Simulation summary

Formula & Symmetry & Case & Theory & Remark & Result \\
\hline
tetragonal barium gold silicide BaAu$_{3}$Si(100) slab & I4mm & d$_{slab}$ = 4.7 Å & HSEsol+SOC & - & average DOS within approximately ±0.2 eV of the Fermi level 0.468 states/eV per atom \\
rhombohedral La$_{5}$NS$_{4}$(100) slab & R$\bar{3}$m & d$_{slab}$ = 13.6 Å & HISS & doubtful: it includes the strain energy of another functional's geometry & specific surface energy 1.18 J m⁻² \\